Computed values

## amorphous Ga-Zn oxide (Ga:Zn = 5:1), Ga atom (with a share of the trapped electrons; neighbours O at 1.85, 1.89 and 2.01 Å; nearest metal Ga at 2.41 Å; 2.44 Å from the defect) at interstitial H (charge -1; as a hydroxyl; nearest metals Ga at 2.4 Å, Ga at 2.5 Å, Ga at 2.6 Å, Ga at 3.1 Å and Ga at 3.2 Å)
r2SCAN ΔSCF results
remark: not checked against measurements; a learned potential made the glass; metals trap two of the electrons; includes a lasting rearrangement of the glass; without the cell's charged background, about 0.2 eV higher per unit of positive charge
ΔBE(Ga 2p) relative to the Ga mean in the defect-free film: -0.26 eV

## a-InGaO (In:Ga = 1:1), Ga atom (neighbours O at 1.86, 1.87, 2.00 and 2.03 Å; H at 1.65 Å; nearest metal In at 3.05 Å; 1.65 Å from the defect) at an O vacancy holding one H (charge +1; as H on metal; the missing O was bonded to 1 In and 2 Ga; nearest metals Ga at 1.9 Å, In at 2.2 Å, Ga at 2.4 Å, Ga at 2.9 Å and Ga at 3.5 Å)
HSE06 ΔSCF on r2SCAN geometries results
remark: not checked against measurements; a learned potential made the glass; without the cell's charged background, about 0.2 eV higher per unit of positive charge
ΔBE(Ga 2p) relative to the Ga mean in the defect-free film: 0.21 eV

## bixbyite diindium trioxide, complex of a substitutional Ti impurity at the In site and a substitutional Ga impurity at the In site (Ti(In)–Ga(In)), charge +1, on the In site with 6 O at 2.13 to 2.23 Å, atom: Ga with 5 O at 1.97 to 2.06 Å, part of the defect
PBEsol ΔSCF on r2SCAN geometries results
remark: such values missed their lab check, which had only other elements
Ga 2p core-level shift with respect to Ga_In in the 0 charge state: 0.51 eV

## a-Ga2O3, Ga atom (neighbours O at 1.86, 1.86 and 1.87 Å; H at 1.56 Å; nearest metal Ga at 2.96 Å; 1.56 Å from the defect) at an O vacancy holding one H (charge +1; as H on metal; the missing O was bonded to 3 Ga; nearest metals Ga at 1.9 Å, Ga at 2.2 Å, Ga at 2.2 Å, Ga at 3.2 Å and Ga at 3.4 Å)
LAK ΔSCF on r2SCAN geometries results
remark: not checked against measurements; a learned potential made the glass; without the cell's charged background, about 0.2 eV higher per unit of positive charge
ΔBE(Ga 2p) relative to the Ga mean in the defect-free film: 0.09 eV